[r2SCAN+rVV10] α-cristobalite SiO2(101) with 4.9 single silanols per nm², band of the Hf-O stretch of O bonded to Ge and Hf (mixed with the skeletal bend at Ge bonded to four O; one mode per cell) at the reacting site after the step Ge-O-H* + Hf(NMe2)4 → Ge-O-Hf(NMe2)3* + HNMe2 (earlier: GeCl4 binds at O-H and loses Cl as HCl, then H2O replaces the grafted group's Cl with OH, releasing HCl (three times)), 1.6 nm² cell (remark: the product may have lower forms): average bond length for the stretching mode = 2.036 Å, longitudinal Cartesian force constant between the bonded atoms = 12.5 eV/Å²
[r2SCAN+rVV10] β-Si3N4(0001) with 6.0 NH2/nm² and 6.0 NH/nm², band of the Si-N stretch of NH2 bonded to Hf and Si (4 modes per cell) at the reacting site after the step N-HfCl3* + N2H4 → N-HfCl2(NHNH2)* + HCl (earlier: HfCl4 binds at N-H and loses Cl as HCl), 1.5 nm² surface cell (remark: the product may have lower forms): average bond length for the stretching mode = 1.759 Å, longitudinal Cartesian force constant between the bonded atoms = 16.6 eV/Å², contribution of the assigned motion to the band = 62 %
[rev-vdW-DF2] otherwise clean Si(001)-2×1, with its top layer of Ge, band of the Si-H stretch of SiH bonded to two Ge and Si (one mode per cell) at the reacting site after the step SiH2* → SiH* + H* (bridging neighbouring atoms of two dimers in one row (Ge and Ge)), 2.4 nm² cell (remark: the product may have lower forms): average bond length for the stretching mode = 1.524 Å
[r2SCAN+rVV10] amorphous InGaZnO4 with a surface OH density of 6.9 nm⁻², band of the Ga-O stretch of O bonded to Ga and W (one mode per cell) at the reacting site before the step O-H* + O-WF5* → (O)2WF4* + HF (earlier: WF6 binds at O-H and loses F as HF), 1.2 nm² surface cell (remark: one small patch, and a learned potential made the glass): average bond length for the stretching mode = 1.900 Å, longitudinal Cartesian force constant between the bonded atoms = 7.2 eV/Å²
[r2SCAN+rVV10] Ru(0001) with no preadsorbed species, band of the C-H stretch of CH3 bonded to N (the highest in wavenumber of 7 such; 2 modes per cell) at the reacting site after the step Ta(NMe2)5 → Ta(NMe2)4* + NMe2*, 1.0 nm² surface cell (remark: the product may have lower forms): average bond length for the stretching mode = 1.084 Å, longitudinal Cartesian force constant between the bonded atoms = 31.2 eV/Å²